Calculated properties

Hf2ZrC2N (space group P-3m1, #164) by PET-OMat-S (machine-learned potential) → stiffness matrix element C44 171.3 GPa, VRH Poisson's ratio 0.213, polycrystalline longitudinal sound velocity 6.524 km s⁻¹, transverse sound velocity vt of the polycrystalline aggregate 3.938 km s⁻¹, θD from the mean sound velocity 559.2 K
Fe5PtPdNi3 (110) (space group P4mm, #99), 3.7 Å film by GGA-PBEsol → average distance from each atom to its closest neighbor 2.419 Å, distance between the top and bottom atomic planes of the slab 1.931 Å, min. internuclear distance 2.347 Å
Ga7Al3 (110) (space group C2/m, #12), 11.5 Å film by PET-OMAD-S (machine-learned potential) → γ_surf 0.6 J/m²
LuNbO4 (001) (space group C2/m, #12), 13.5 Å film by N12 → ionisation energy 7.2 eV
Ba2CaPbSe4 (space group P2/m, #10) by HSE → volume per atom 32 A^3/atom
1T-SiTe2 (space group P-3m1, #164), Cl_Te, 1 in 18 by HSE06+D3(BJ) → density of electronic states g(E) within roughly 0.4 eV on either side of the Fermi level 0.231 states/eV per atom
HfWO4 (space group P4/nmm, #129) by DFT-LDA → volume per atom 10 A^3/atom
Rb2PdO2 (space group Cmc2_1, #36) by HSE → volume per atom 18 A^3/atom
Hf3C2Si (space group P6_3/mmc, #194), Ge_Si, 25% Ge by r²SCAN → density of electronic states g(E) within roughly 0.4 eV on either side of the Fermi level 0.251 states/eV per atom
Ag2PbMnCl6 (space group R-3), (11-20) surface, 13.3 Å film by HSE → average distance from each atom to its closest neighbor 2.536 Å, distance between the top and bottom atomic planes of the slab 12.90 Å, min. internuclear distance 2.366 Å
Ag2W2O7 (space group P-1, #2), substitutional vanadium on the tungsten site (5-fold site), 1 in 8 by GGA-PBEsol → ΔE_sub 0.5 eV
y-Y2Si2O7, Lu_Y, 1 in 8 by TPSS (remark: doubtful: it includes the strain energy of another functional's geometry) → ΔE_sub 0.1 eV